Formula; Space group; Case; Functional; Remark; Result
alpha-aluminium oxide; R3̄c; Mo_Al center, neutral charge state, spin moment 3 μB, defect density 1×10²⁰ cm⁻³, orientationally averaged; r2SCAN + T-matrix and Boltzmann transport; "this method missed its lab check; leaves out scattering by the defect's spin or reorientation"; "reduction in lattice thermal conductivity at room temperature 23 %; defect-induced thermal resistivity at room temperature 7.5 m K/kW"
4H-carborundum; P6₃mc; Hf_Si center, 4H polytype, quasi-cubic Si site, charge q = 0, defect density 1 × 10²⁰ cm⁻³, orientation-averaged; HSE06 (partly with r2SCAN force constants) + T-matrix and Boltzmann transport; "the same calculation in r2SCAN missed its lab check; from a small supercell, whose images affect the defect strongly"; "reduction in lattice thermal conductivity at room temperature 71 %; defect-induced thermal resistivity at room temperature 5.1 m K/kW"
diamond cubic elemental silicon; Fd3̄m; Arᵢ center, charge state 0, 1×10²⁰ defects per cm³; HSE06 (partly with r2SCAN force constants) + T-matrix and Boltzmann transport; the same calculation in r2SCAN missed its lab check; "reduction in lattice thermal conductivity at room temperature 46 %; defect-induced thermal resistivity at room temperature 5.0 m K/kW"
zinc-blende AlAs; F-43m; Zr on Al's site, charge +1, no free-carrier scattering, 1e20 defects/cm³; PBEsol (partly with r2SCAN force constants) + T-matrix and Boltzmann transport; "the same calculation in r2SCAN missed its lab check on dopants that give free carriers; the defect's scattering is probably a little low"; "reduction in lattice thermal conductivity at room temperature 63 %; defect-induced thermal resistivity at room temperature 24 m K/kW"
wurtzite gallium(III) nitride; -; Au_Ga center, charge state +1, 3 unpaired electrons, free-carrier scattering neglected, defect concentration 1 × 10²⁰ cm⁻³, directionally averaged; r2SCAN + T-matrix and Boltzmann transport; "this method missed its lab check on dopants that give free carriers; the defect's scattering is probably a little low; leaves out scattering by the defect's spin or reorientation"; "reduction in lattice thermal conductivity at room temperature 64 %; defect-induced thermal resistivity at room temperature 7.4 m K/kW"
ZnInGaO4; R3m; Er on Zn's site, ordered model, charge +1, no free-carrier scattering, 1e20 defects/cm³, averaged over directions; PBEsol (partly with r2SCAN force constants) + T-matrix and Boltzmann transport; "the same calculation in r2SCAN missed its lab check on dopants that give free carriers; the defect's scattering is probably a little low; the real, disordered material conducts heat much less well; probably a little high, from the phonon mesh"; "reduction in lattice thermal conductivity at room temperature 26 %; defect-induced thermal resistivity at room temperature 15 m K/kW"
cubic boron nitride; -; Na_B center, net charge -2 per defect, number density 1 x 10^20/cm^3, scattering by free charge carriers excluded; HSE06 (partly with r2SCAN force constants) + T-matrix and Boltzmann transport; "the same calculation in r2SCAN missed its lab check on dopants that give free carriers; the defect's scattering is probably a little low"; "reduction in lattice thermal conductivity at room temperature 59 %; defect-induced thermal resistivity at room temperature 1.6 m K/kW"
cubic boron monoarsenide; -; Cl_As center, defect conc. 1E20/cm³, zero charge, 2 unpaired e⁻; PBEsol (partly with r2SCAN force constants) + T-matrix and Boltzmann transport; "the same calculation in r2SCAN missed its lab check; leaves out scattering by the defect's spin or reorientation; from a small supercell, whose images affect the defect strongly"; "reduction in lattice thermal conductivity at room temperature 90 %; defect-induced thermal resistivity at room temperature 6.8 m K/kW"
diamond (carbon); -; B_C center, net charge -1 per defect, number density 1 x 10^20/cm^3, scattering by free charge carriers excluded; PBEsol (partly with r2SCAN force constants) + T-matrix and Boltzmann transport; the same calculation in r2SCAN missed its lab check on dopants that give free carriers; "reduction in lattice thermal conductivity at room temperature 12 %; defect-induced thermal resistivity at room temperature 0.060 m K/kW"
monoclinic hafnium dioxide; -; H_O center, threefold-coordinated O site, -1 charge state, off-center H, free-carrier scattering neglected, defect concentration 1×10²⁰ cm⁻³, directionally averaged; PBEsol (partly with r2SCAN force constants) + T-matrix and Boltzmann transport; "the same calculation in r2SCAN missed its lab check on dopants that give free carriers; the defect's scattering is probably a little low; the change in the bonds probably reaches beyond the atoms calculated; the host's anharmonic force constants fit less well than usual; rough, as an atom is too loosely held to be harmonic"; "reduction in lattice thermal conductivity at room temperature 23 %; defect-induced thermal resistivity at room temperature 23 m K/kW"
β-trisilicon tetranitride; P6₃/m; La_Si center, charge state -1, off-site La (interstitial–vacancy-like), free-carrier scattering neglected, defect concentration 1×10²⁰ cm⁻³, directionally averaged; HSE06 (partly with r2SCAN force constants) + T-matrix and Boltzmann transport; "the same calculation in r2SCAN missed its lab check on dopants that give free carriers; the defect's scattering is probably a little low; this method makes the pure crystal's conductivity far too high; a defect's relative effect may be much too large"; reduction in lattice thermal conductivity at room temperature 73 %
ZB gallium(III) arsenide; -; Pt_Ga center, net charge -1 per defect, number density 1 x 10^20/cm^3, scattering by free charge carriers excluded; HSE06 (partly with r2SCAN force constants) + T-matrix and Boltzmann transport; "the same calculation in r2SCAN missed its lab check on dopants that give free carriers; the defect's scattering is probably a little low; rough, as its electronic state depends on the k-points; the force constants are rough"; "reduction in lattice thermal conductivity at room temperature 58 %; defect-induced thermal resistivity at room temperature 30 m K/kW"